Simulation summary

| Crystal | Symmetry | Case | Method | Result | lab value |
|---|---|---|---|---|---|
| ordered Ba0.25Sr0.5Ca0.25MgCoSn2 | I4/mmm | - | r2SCAN meta-GGA | density 5.649 g/cm³; mean distance to the nearest neighbour 2.661 Å; lattice constant a 7.006 Å; lattice constant c 19.59 Å; mean distance from the Sn site to its 2 nearest neighbours 2.482 Å | - |
| cadmium gallium bismuth telluride CdGaBiTe | R3m | - | r2SCAN meta-GGA | density 6.412 g/cm³; mean distance to the nearest neighbour 2.743 Å; lattice constant a 4.540 Å; lattice constant c 22.58 Å; mean distance from the Bi site to its 4 nearest neighbours 2.791 Å | - |
| C7H3F2As | P2_1/m | - | r2SCAN+D3(BJ) | density 1.922 g/cm³; mean distance to the nearest neighbour 1.256 Å; lattice constant a 3.867 Å; lattice constant b 7.632 Å; lattice constant c 11.71 Å; β of the conventional cell 90.93 ° | - |
| ordered PdTe0.5Se0.5S | P1 | P1 order with 67% unlike pairs | DFT (PBEsol) | density 6.439 g/cm³; mean distance to the nearest neighbour 2.338 Å | - |
| cubic barium titanate | - | - | DFT (PBEsol) | density 6.189 g/cm³; mean distance to the nearest neighbour 2.149 Å; lattice constant a 3.970 Å; mean distance from the Ti site to its 6 nearest neighbours 1.985 Å | density 6.02 g/cm³ (cubic), a = 4.009 Å (cubic perovskite, above 125 C) |
| titanium palladium sulfide TiPdS2 | P-6m2 | - | r2SCAN meta-GGA | density 5.047 g/cm³; mean distance to the nearest neighbour 2.316 Å; lattice constant a 3.323 Å; lattice constant c 7.512 Å; mean distance from the Ti site to its 6 nearest neighbours 2.420 Å | - |
| Hf-Cu-Sn compound HfCuSn | P-62m | - | r2SCAN meta-GGA | density 10.84 g/cm³; mean distance to the nearest neighbour 2.701 Å; lattice constant a 6.479 Å; lattice constant c 4.562 Å; shortest distance from Sn to another atom 2.575 Å | - |
| ordered In0.75Al0.125Ga0.125As | Amm2 | - | r2SCAN meta-GGA | density 5.337 g/cm³; mean distance to the nearest neighbour 2.533 Å; lattice constant a 8.488 Å; lattice constant b 8.484 Å; lattice constant c 11.97 Å; mean distance from the As site to its 4 nearest neighbours 2.598 Å | - |
| C16H22S8 | P-1 | - | rVV10 | density 1.454 g/cm³; mean distance to the nearest neighbour 1.248 Å; lattice constant a 7.369 Å; lattice constant b 8.317 Å; lattice constant c 9.683 Å; mean distance from the S site to its first shell of neighbours 1.742 Å | - |
| Zr-Ta-Nb compound ZrTaNb | P3m1 | - | DFT (PBEsol) | density 10.71 g/cm³; mean distance to the nearest neighbour 2.846 Å; lattice constant a 4.704 Å; lattice constant c 2.955 Å; mean distance from the Zr site to its 14 nearest neighbours 3.090 Å | - |
| Cs2MnF2Br4 | I4/mmm | - | DFT (PBEsol) | density 4.132 g/cm³; mean distance to the nearest neighbour 2.499 Å; lattice constant a 7.199 Å; lattice constant c 10.52 Å; mean distance from the Br site to its first shell of neighbours 2.440 Å | - |
| CTe2 | P42/mnm | - | HSE06+D3 | density 3.662 g/cm³; lattice constant a 7.074 Å | - |
| MnPb4S2Te3 | I4mm | - | DFT (PBEsol) | density 7.732 g/cm³; mean distance to the nearest neighbour 2.888 Å; lattice constant a 4.343 Å; lattice constant c 30.30 Å; mean distance from the Mn site to its 6 nearest neighbours 2.948 Å | - |
| Cu2CdSnTe4 | Aem2 | - | r2SCAN meta-GGA | density 5.926 g/cm³; mean distance to the nearest neighbour 2.621 Å; lattice constant a 8.877 Å; lattice constant b 8.857 Å; lattice constant c 12.38 Å | Cu2CdSnTe4 (stannite, I-42m): density 6.127 g/cm³ (300 K, X-ray) |
| Sc-Cu-Pb compound ScCuPb | P6_3mc | - | DFT (PBEsol) | density 8.963 g/cm³; mean distance to the nearest neighbour 2.699 Å; lattice constant a 4.423 Å; lattice constant c 6.903 Å; mean distance from the Sc site to its 14 nearest neighbours 3.152 Å | - |
| indium sodium sulfide InNaS | R-3m | - | r2SCAN meta-GGA | density 3.413 g/cm³; mean distance to the nearest neighbour 2.594 Å; lattice constant a 6.548 Å; lattice constant c 26.71 Å; mean distance from the Na site to its 2 nearest neighbours 2.532 Å | - |
| manganese iridium oxide Mn2IrO4 | P2/m | - | r2SCAN meta-GGA | density 7.800 g/cm³; mean distance to the nearest neighbour 2.054 Å | - |
| Fe-Au-Ag compound Fe2Au6Ag | C2/m | - | DFT (PBEsol) | density 16.23 g/cm³; mean distance to the nearest neighbour 2.778 Å; lattice constant a 8.850 Å; lattice constant b 3.995 Å; lattice constant c 8.496 Å; β of the conventional cell 107.3 ° | - |
| Pb2Si3C2Ge3 | R3m | - | r2SCAN meta-GGA | density 6.155 g/cm³; mean distance to the nearest neighbour 2.206 Å; lattice constant a 3.506 Å; lattice constant c 56.31 Å; mean distance from the Pb site to its first shell of neighbours 2.881 Å | - |
| ZrCo2Si2 | I4/mmm | - | DFT (PBEsol) | density 6.702 g/cm³; mean distance to the nearest neighbour 2.350 Å; lattice constant a 3.703 Å; lattice constant c 9.584 Å; mean distance from the Zr site to its 16 nearest neighbours 2.949 Å | - |
| ordered NiMo0.75W0.25Se4 | C2 | - | r2SCAN meta-GGA | density 7.086 g/cm³; mean distance to the nearest neighbour 2.428 Å; lattice constant a 10.72 Å; lattice constant b 13.97 Å; lattice constant c 8.095 Å; β of the conventional cell 130.4 ° | - |
| Hf-Ru-Ni compound HfRuNi4 | F-43m | - | DFT (PBEsol) | density 11.61 g/cm³; mean distance to the nearest neighbour 2.476 Å; lattice constant a 6.651 Å; mean distance from the Ru site to its 16 nearest neighbours 2.787 Å | - |
| NbMoWPt2Si6 | P1 | P1 order with 100% unlike pairs | r2SCAN meta-GGA | density 9.723 g/cm³; mean distance to the nearest neighbour 2.502 Å; lattice constant a 4.722 Å; lattice constant b 6.646 Å; lattice constant c 11.09 Å | - |
| MgGeH6 | R-3 | - | DFT (PBEsol) | density 2.458 g/cm³; mean distance to the nearest neighbour 1.719 Å; lattice constant a 4.429 Å; lattice constant c 12.29 Å; mean distance from the Mg site to its 6 nearest neighbours 1.933 Å | - |